compound & space group & system & theory & work function [eV] \\
\hline
MgHg$_{2}$ & - & (001) film, roughly 14 angstroms thick, using the ordered phase's crystallographic axes, outermost mercury atoms replaced by lead & DFT (PBEsol) & 3.7 \\
NiAs-type chromium monotelluride & P6$_{3}$/mmc & (10-10) facet, 7.0 Å thick film & DFT-LDA & 4.6 \\
Sn$_{2}$Si$_{3}$CGe$_{4}$ & Cm & (010) facet, 5.8 Å thick film & r2SCAN+D3(BJ) & 4.6 \\
scandium monogermanide & Cmcm & (010) facet, 15.2 Å thick film & DFT-LDA & 3.1 \\